AP-stacked bilayer SnS₂ along the sliding path from AbC AcB to AbC BaC (out-of-plane pressure of 1 GPa, stacking labeled bottom to top, anions in uppercase) was studied in optB86b-vdW (remark: not checked against measurements), where its lattice constant (fixed at the lone layer's) equals 3.669 Å, its change in the electrostatic potential step (vacuum above minus below) equals -55.3 mV, its switchable 2D polarization (half the magnitude of the change in the vertical dipole per area) equals 0.245 pC/m, its 2D elastic constant C11 of one layer equals 73.3 N/m and its 2D elastic constant C12 of one layer equals 17.4 N/m.
AP-stacked bilayer PtS₂ along the sliding path from AbC AcB to AbC BaC (out-of-plane pressure of 2 GPa, stacking labeled bottom to top, anions in uppercase) was studied in r2SCAN+rVV10 (remark: not checked against measurements), where its lattice constant (fixed at the lone layer's) equals 3.527 Å, its change in the electrostatic potential step (vacuum above minus below) equals -269.5 mV, its switchable 2D polarization (half the magnitude of the change in the vertical dipole per area) equals 1.193 pC/m, its sliding barrier equals 39.42 meV per unit cell, its sliding barrier per area equals 3.658 meV/Å² and its peak interlayer shear stress equals 903 MPa.
a parallel-aligned BN homobilayer undergoing in-plane interlayer translation from Ab Bc to Ab Ca registry (biaxial strain ε = +4%, site order: bottom to top, uppercase = anion) was studied in optB86b-vdW (remark: not checked against measurements), where its lattice constant (fixed at the lone layer's with this strain) equals 2.611 Å, its change in the electrostatic potential step (vacuum above minus below) equals -341.7 mV, its switchable 2D polarization (half the magnitude of the change in the vertical dipole per area) equals 1.513 pC/m, its 2D elastic constant C11 of one layer equals 220.9 N/m and its 2D elastic constant C12 of one layer equals 25.2 N/m.
Within r2SCAN+rVV10, a bilayer of α-In2Se3 (fourfold side down) sliding from AbBcA BaAcB to AbBcA CbBaC stacking (stacking sequence read from the bottom up, capital letters denote anions) (remark: a layer's own planes slip at some shifts, so it may keep its form only by symmetry) is found to have a lattice constant (fixed at the lone layer's) of 4.028 Å.
AP-stacked bilayer HfS₂ along the sliding path from AbC AcB to AbC BaC (out-of-plane pressure of 1 GPa, stacking labeled bottom to top, anions in uppercase) was studied in DFT (LDA) (remark: not checked against measurements), where its lattice constant (fixed at the lone layer's) equals 3.564 Å, its change in the electrostatic potential step (vacuum above minus below) equals -146.1 mV, its switchable 2D polarization (half the magnitude of the change in the vertical dipole per area) equals 0.647 pC/m, its sliding barrier equals 15.88 meV per unit cell, its sliding barrier per area equals 1.443 meV/Å² and its peak interlayer shear stress equals 354 MPa.
Within DFT (LDA), 2L WS₂ (R-type, AbA BcB → AbA CaC sliding) (biaxial strain ε = +1%, site order: bottom to top, uppercase = anion) (remark: not checked against measurements) is found to have a lattice constant (fixed at the lone layer's with this strain) of 3.162 Å, a change in the electrostatic potential step (vacuum above minus below) of 170.1 mV, a switchable 2D polarization (half the magnitude of the change in the vertical dipole per area) of 0.753 pC/m, a sliding barrier of 18.32 meV per unit cell, a sliding barrier per area of 2.116 meV/Å² and a peak interlayer shear stress of 595 MPa.
Within rev-vdW-DF2, a bilayer of WSSe (Se-W-S from the bottom) on MoSSe (S-Mo-Se from the bottom) sliding from AbA BaB to AbA CbC stacking (sites lettered from the bottom, anions in capitals, strained to a common lattice) (remark: not checked against measurements) is found to have a lattice constant of 3.231 Å, a change in the electrostatic potential step (vacuum above minus below) of -4.2 mV and a switchable 2D polarization (half the magnitude of the change in the vertical dipole per area) of 0.019 pC/m.
R-stacked bilayer H-MoTe₂ along the AbA BcB → AbA CaC sliding path (out-of-plane pressure of 4 GPa, stacking labeled bottom to top, anions in uppercase) was studied in optB86b-vdW (remark: not checked against measurements), where its lattice constant (fixed at the lone layer's) equals 3.518 Å, its change in the electrostatic potential step (vacuum above minus below) equals 204.8 mV, its switchable 2D polarization (half the magnitude of the change in the vertical dipole per area) equals 0.907 pC/m, its 2D elastic constant C11 of one layer equals 89.4 N/m and its 2D elastic constant C12 of one layer equals 19.7 N/m.
a 5-layer stack of MoS2 in AbA BcB AbA CaC AcA stacking (sites lettered from the bottom, anions in capitals) was studied in r2SCAN+rVV10, where its lattice constant (fixed at the lone layer's) equals 3.171 Å.
Within r2SCAN+rVV10, a bilayer of H-WSTe (S-W-Te from the bottom) on WSe2 sliding from AbA BaB to AbA CbC stacking (sites lettered from the bottom, anions in capitals, strained to a common lattice) (remark: not checked against measurements) is found to have a lattice constant of 3.326 Å, a biaxial strain of the WSe2 layer of 0.68 %, a biaxial strain of the H-WSTe (S-W-Te from the bottom) layer of -0.72 %, a magnitude of the electrostatic potential step across a lone H-WSTe layer on this lattice of 1.475 V, a change in the electrostatic potential step (vacuum above minus below) of -28.8 mV and a switchable 2D polarization (half the magnitude of the change in the vertical dipole per area) of 0.128 pC/m.
Within rev-vdW-DF2, a stack of MoS2, WS2 and WS2 (bottom to top) in AbA BaB CbC stacking (stacking listed bottom to top, anions in uppercase, layers strained to a common in-plane lattice constant) (remark: not checked against measurements) is found to have a lattice constant of 3.168 Å, an interlayer binding energy (per interface) of 22.57 meV/Å², an electrostatic potential step (vacuum above minus below) of 96.1 mV and an out-of-plane 2D polarization (positive upward) of 0.851 pC/m.
a bilayer of WSSe (S-W-Se from the bottom) on MoSe2 sliding from AbA BcB to AbA CaC stacking (stacking listed bottom to top, anions in uppercase, layers strained to a common in-plane lattice constant) was studied in optB86b-vdW (remark: not checked against measurements), where its lattice constant equals 3.259 Å, its change in the electrostatic potential step (vacuum above minus below) equals 121.9 mV and its switchable 2D polarization (half the magnitude of the change in the vertical dipole per area) equals 0.540 pC/m.
Within r2SCAN+rVV10, a 3-layer stack of WSi2N4 in AbBcBbA BcCaCcB CbBaBbC stacking (sites lettered from the bottom, anions in capitals) is found to have a lattice constant (fixed at the lone layer's) of 2.895 Å.
a parallel InSe homobilayer undergoing a sliding-induced stacking transition from AbbA BccB to AbbA CaaC (biaxial strain ε = -4%, site order: bottom to top, uppercase = anion) was studied in r2SCAN+rVV10 (remark: not checked against measurements), where its lattice constant (fixed at the lone layer's with this strain) equals 3.845 Å, its change in the electrostatic potential step (vacuum above minus below) equals 16.9 mV, its switchable 2D polarization (half the magnitude of the change in the vertical dipole per area) equals 0.075 pC/m, its interlayer binding energy equals 15.21 meV/Å², its sliding barrier equals 14.43 meV per unit cell and its sliding barrier per area equals 1.127 meV/Å².
Within optB86b-vdW, AP-stacked bilayer ZrSe₂ along the sliding path from AbC AcB to AbC BaC (out-of-plane pressure of 4 GPa, stacking labeled bottom to top, anions in uppercase) (remark: not checked against measurements) is found to have a lattice constant (fixed at the lone layer's) of 3.763 Å, a change in the electrostatic potential step (vacuum above minus below) of -210.5 mV, a switchable 2D polarization (half the magnitude of the change in the vertical dipole per area) of 0.932 pC/m, a 2D elastic constant C11 of one layer of 67.9 N/m and a 2D elastic constant C12 of one layer of 13.0 N/m.
Within rev-vdW-DF2, a 5-layer stack of GaSe in AbbA BccB AbbA BccB AbbA stacking (stacking sequence read from the bottom up, capital letters denote anions) (remark: not checked against measurements) is found to have a lattice constant (fixed at the lone layer's) of 3.783 Å, an interlayer binding energy (per interface) of 15.65 meV/Å², an electrostatic potential step (vacuum above minus below) of 0.0 mV and an out-of-plane 2D polarization (positive upward) of 0.000 pC/m.
Within optB86b-vdW, monolayer PtSe₂ on monolayer ZrS₂ (parallel, AbC AbC → AbC BcA sliding) (stacking listed bottom to top, anions in uppercase, layers strained to a common in-plane lattice constant) (remark: not checked against measurements) is found to have a lattice constant of 3.682 Å, a change in the electrostatic potential step (vacuum above minus below) of 56.4 mV and a switchable 2D polarization (half the magnitude of the change in the vertical dipole per area) of 0.250 pC/m.
Within DFT (LDA), a 6-layer stack of WSe2 in AbA BcB AbA BcB AbA BcB stacking (sites lettered from the bottom, anions in capitals) (remark: not checked against measurements) is found to have a lattice constant (fixed at the lone layer's) of 3.252 Å, an electrostatic potential step (vacuum above minus below) of -67.8 mV and an out-of-plane 2D polarization (positive upward) of -0.600 pC/m.
Within r2SCAN+rVV10, a bilayer of H-MoSTe (Te-Mo-S from the bottom) on MoSe2 sliding from AbA BaB to AbA CbC stacking (stacking listed bottom to top, anions in uppercase, layers strained to a common in-plane lattice constant) (remark: not checked against measurements) is found to have a lattice constant of 3.325 Å, a biaxial strain of the MoSe2 layer of 0.69 %, a biaxial strain of the H-MoSTe (Te-Mo-S from the bottom) layer of -0.73 %, a magnitude of the electrostatic potential step across a lone H-MoSTe layer on this lattice of 1.536 V, a change in the electrostatic potential step (vacuum above minus below) of 20.4 mV and a switchable 2D polarization (half the magnitude of the change in the vertical dipole per area) of 0.090 pC/m.
Within r2SCAN+rVV10, AP-stacked bilayer PtSe₂ along the sliding path from AbC AcB to AbC BaC (out-of-plane pressure of 4 GPa, stacking labeled bottom to top, anions in uppercase) (remark: not checked against measurements) is found to have a lattice constant (fixed at the lone layer's) of 3.687 Å, a change in the electrostatic potential step (vacuum above minus below) of -262.4 mV, a switchable 2D polarization (half the magnitude of the change in the vertical dipole per area) of 1.162 pC/m, a sliding barrier of 61.02 meV per unit cell, a sliding barrier per area of 5.183 meV/Å² and a peak interlayer shear stress of 1212 MPa.
Within DFT (LDA), an α-In2Se3-type monolayer of In2S3 (at +4% biaxial strain, relaxed from a polar start, fourfold metal below and sixfold above) (remark: not checked against measurements) is found to have a lattice constant of 3.978 Å, a thickness between its outer atomic planes of 6.10 Å, a height of the middle anion above the metals' mean of 0.420 Å, an out-of-plane 2D polarization (positive upward) of -12.93 pC/m, an electrostatic potential step (vacuum above minus below) of -1.460 V and a mean in-plane 2D stress (positive if tensile) of 3.97 N/m.
Within r2SCAN+rVV10, a CuInP2S6-type monolayer of CuInP2S6 (at -2% biaxial strain, relaxed from a polar start, dipole pointing up) (remark: not checked against measurements) is found to have a lattice constant of 5.965 Å, a thickness between its outer atomic planes of 3.39 Å, an out-of-plane 2D polarization (positive upward) of 4.240 pC/m, an electrostatic potential step (vacuum above minus below) of 0.479 V and a mean in-plane 2D stress (positive if tensile) of -2.27 N/m.
a bilayer of α-In2Se3-type Ga2S3 (fourfold side down) sliding from AbBcA BaAcB to AbBcA CbBaC stacking (sites lettered from the bottom, anions in capitals) was studied in r2SCAN+rVV10, where its lattice constant (fixed at the lone layer's) equals 3.593 Å.
a bilayer of α-In2Se3-type Ga2Se3 (fourfold side down) on α-In2Se3-type Ga2Se3 (fourfold side up) sliding from AcBbA BaAcB to AcBbA CbBaC stacking (sites lettered from the bottom, anions in capitals) was studied in optB86b-vdW (remark: not checked against measurements), where its lattice constant (fixed at the lone layer's) equals 3.800 Å.
Within rev-vdW-DF2, monolayer SnSe₂ on monolayer ZrSe₂ (parallel, AbC AbC → AbC BcA sliding) (stacking listed bottom to top, anions in uppercase, layers strained to a common in-plane lattice constant) (remark: not checked against measurements) is found to have a lattice constant of 3.803 Å, a change in the electrostatic potential step (vacuum above minus below) of -54.6 mV and a switchable 2D polarization (half the magnitude of the change in the vertical dipole per area) of 0.242 pC/m.
Within r2SCAN+rVV10, a 3-layer stack of GaS in AbbA CaaC AbbA stacking (stacking sequence read from the bottom up, capital letters denote anions) is found to have a lattice constant (fixed at the lone layer's) of 3.576 Å.
a stack of MoSe2, WSe2 and WSe2 (bottom to top) in AbA BaB CbC stacking (stacking listed bottom to top, anions in uppercase, layers strained to a common in-plane lattice constant) was studied in rev-vdW-DF2 (remark: not checked against measurements), where its lattice constant equals 3.297 Å, its interlayer binding energy (per interface) equals 22.68 meV/Å², its electrostatic potential step (vacuum above minus below) equals 93.4 mV and its out-of-plane 2D polarization (positive upward) equals 0.827 pC/m.
a parallel bilayer of GaSe-type AlTe on InSe sliding from AbbA BccB to AbbA CaaC stacking (sites lettered from the bottom, anions in capitals, strained to a common lattice) was studied in rev-vdW-DF2 (remark: not checked against measurements), where its lattice constant equals 4.062 Å, its change in the electrostatic potential step (vacuum above minus below) equals 35.9 mV and its switchable 2D polarization (half the magnitude of the change in the vertical dipole per area) equals 0.159 pC/m.